DFT results

Compound	Space group	Method	Result
NaMnInS₃	Cmcm, #63	r2SCAN	formation energy -1.00 eV per atom
KAlSiO₄	R3̄m, #166	a learned potential, which relaxed it where DFT didn't	volume, as a learned potential alone relaxes it 14.66 Å³ per atom; formation energy, as a learned potential alone relaxes it -3.155 eV per atom; energy above rivals, as a learned potential alone relaxes it 16 meV per atom
BaCrCl₄	I4₁/a, #88	PBE	volume 29.6 Å³ per atom
BaCO₃ (barium carbonate)	P4̄2₁m, #113	HSE06	magnetic moment 0.00 μB per atom
Ba2Cu3O4Br2	C2/m	r2SCAN+rVV10	calculated band gap 0.76 eV
KBrO₃ (potassium bromate)	R3m, #160	HSE06	calculated least direct gap 5.17 eV
Zn₃WN₄	Pmn2₁, #31	HSE06	calculated least direct gap 4.08 eV
BaPb₂TeO₈	C2/m, #12	r2SCAN	volume 17.0 Å³ per atom